First-principles data

Sb1 Se4 Sr3 [I4/mmm] / r2SCAN+rVV10 / electrons per atom (filled shells, Sb 5s) 1.9 / band centre from the Fermi level (filled shells, Sb 5s) -9.29 eV / electrons per atom (filled shells, Sb 5p) 2.8 / electrons per atom (filled shells, Se 4p) 5.1 / band centre from the Fermi level (filled shells, Se 4p) -3.53 eV
Hf1 Mg3 Zn4 [I4/mmm] / r2SCAN / electrons per atom (filled shells, Hf 5d) 4.2 / band centre from the Fermi level (filled shells, Hf 5d) -1.88 eV / electrons per atom (filled shells, Zn 3d) 10 / band centre from the Fermi level (filled shells, Zn 3d) -7.47 eV
Ir1 Nb1 Si1 [Pnma] / r2SCAN / electrons per atom (filled shells, Nb 4d) 4.3 / band centre from the Fermi level (filled shells, Nb 4d) -2.87 eV / electrons per atom (filled shells, Ir 5d) 8.0 / band centre from the Fermi level (filled shells, Ir 5d) -3.89 eV / electrons per atom (filled shells, Si 3p) 2.9 / band centre from the Fermi level (filled shells, Si 3p) -4.64 eV
Ga1 Pd8 Te2 [C2/m] / r2SCAN / electrons per atom (filled shells, Te 5s) 1.7 / band centre from the Fermi level (filled shells, Te 5s) -12.79 eV / electrons per atom (filled shells, Te 5p) 3.9 / band centre from the Fermi level (filled shells, Te 5p) -5.16 eV
C20H20AgF6N4P [I-4] / r2SCAN+rVV10 / electrons per atom (filled shells, Ag 4d) 9.9 / band centre from the valence band top (filled shells, Ag 4d) -1.72 eV / electrons per atom (filled shells, C 2p) 2.9 / band centre from the valence band top (filled shells, C 2p) -5.56 eV / electrons per atom (filled shells, P 3p) 0.8 / band centre from the valence band top (filled shells, P 3p) -8.48 eV
Au1 Cu4 Ga3 La2 [P-4m2] / r2SCAN / electrons per atom (filled shells, La 5d) 2.2 / band centre from the Fermi level (filled shells, La 5d) -2.46 eV / electrons per atom (filled shells, La 4f) 0.2 / band centre from the Fermi level (filled shells, La 4f) -1.80 eV / electrons per atom (filled shells, Cu 3d) 9.7 / band centre from the Fermi level (filled shells, Cu 3d) -3.12 eV
Cd2 F8 Hg1 Sr1 [Pmmm] / r2SCAN / electrons per atom (filled shells, Hg 5d) 9.9 / band centre from the valence band top (filled shells, Hg 5d) -3.18 eV / electrons per atom (filled shells, Cd 4d) 10 / band centre from the valence band top (filled shells, Cd 4d) -5.00 eV / electrons per atom (filled shells, F 2p) 5.8 / band centre from the valence band top (filled shells, F 2p) -1.81 eV
MgPd5Ag2 [I4/mmm] / r2SCAN / electrons per atom (filled shells, Pd 4d) 9.5 / band centre from the Fermi level (filled shells, Pd 4d) -2.30 eV / electrons per atom (filled shells, Ag 4d) 9.8 / band centre from the Fermi level (filled shells, Ag 4d) -4.35 eV